DFT results

r2SCAN+rVV10 predicts that Cu4AuPO4 [P-1] has an energetic preference for ferromagnetism over the lowest-lying alternative ordering of -11 meV per magnetic atom.
r2SCAN+U predicts that AlVSiBO₆ [P2₁/c] has a crystal density of 3.98 g/cc and an E_hull (compound itself excluded from the hull) of 59 meV atom⁻¹.
r2SCAN predicts that SrMoC [Cmm2] has an average volume per atom of 25.3 Å^3/atom.
r2SCAN predicts that Pr₂IrPt₃ [R3̄m] has an ω_log (r2SCAN) of 10.4 meV, a r2SCAN London penetration depth λ_L in the clean limit of 60 nm, a r2SCAN superconducting coherence length in the clean limit of 116 nm, a spread of SC gap Δ(k) over the FS, r2SCAN of 45 % and a twice the first moment of the Eliashberg function α²F(ω) in r2SCAN of 93 meV².
r2SCAN gives Ca₇Ni₁₃ [Pmna] (remark: the magnetic order is undecided) a site magnetic moment (max.) of 0.25 μ_B, a magnetization of 0.07 T, a Fermi-level spin polarization magnitude of 16 % and an energetic preference for ferromagnetism over the lowest-lying alternative ordering of 0.0 meV per magnetic atom.
HSE06 gives K2TlBi2F10 [Pmmm] a computed minimum direct energy gap of 3.13 eV and a computed band gap including spin-orbit coupling of 2.61 eV.
r2SCAN+rVV10 gives FeGeTe₃ [Cmc2₁] an E_form of -0.01 eV/atom.
r2SCAN predicts that hexagonal Cr5Si3 [P63/mcm] has a compression modulus of 160 GPa.
r2SCAN gives Mg₂MnNi₄Sn [I4/mmm] an average volume per atom of 13.7 Å^3/atom.
r2SCAN+rVV10 predicts that PdC [P3̄] (remark: the magnetic order is undecided) has a magnetization M of 0.21 μ_B/atom.
r2SCAN predicts that MnInAs [P4/nmm] has an E_form of -0.22 eV/atom.
r2SCAN+U gives BaLaV₂O₆ [P4/nmm] a site magnetic moment (max.) of 1.37 μ_B, a magnetization of 0.00 T and an energetic preference for ferromagnetism over the lowest-lying alternative ordering of -10 meV per magnetic atom.
r2SCAN predicts that VWN₃ [Fddd] has an E_form of -0.71 eV/atom.
PBEsol predicts that a Nb₂Mn₃Be(202̄5) slab [R3̄m] (no spin) has an E_surf of 3.38 J m-2.
r2SCAN+U gives CrTiO₃ [R3c] a crystal density of 4.80 g/cc and an E_hull (compound itself excluded from the hull) of 28 meV atom⁻¹.
r2SCAN+U gives NiPdO3 [R-3] a magnetization M of 0.00 μ_B/atom.